DFT results

Calculations on CoNi6Zn intermetallic (Fm-3m, cubic) with PBEsol yield a shear modulus of 99 GPa and a Young's modulus of 258 GPa.
With r2SCAN+D4, we obtain for GeBi2Se (I4/mmm, tetragonal) a shear modulus of 22 GPa and a Young's modulus of 57 GPa.